Simulation summary

Ag3AsSe4 in P-43m
functional: BLYP
volume: 29.0 A^3/atom

BaSiP2O8 in C2/m
functional: r²SCAN
electron effective mass: 0.53 m_e

Ba2CuAgC in P4/mmm
functional: r²SCAN
D(E) averaged from about 0.2 eV below to about 0.2 eV above E_F: 0.431 states/eV per atom
free-carrier plasma energy averaged over all directions: 2.868 eV
ħω_p,ab: 2.513 eV
ω_p ∥ c: 3.470 eV
mean ρ_0 × λ over crystal directions: 28.12 10⁻¹⁶ Ω m²
ab-plane ρ × λ: 36.93 10⁻¹⁶ Ω m²

Hf4Ti4BiAsSb2 in Amm2
functional: revTPSS
remark: doubtful: it includes the strain energy of another functional's geometry
mixing energy relative to Hf2Ti2BiSb and Hf2Ti2AsSb in the I4mm structure: 27.85 meV/atom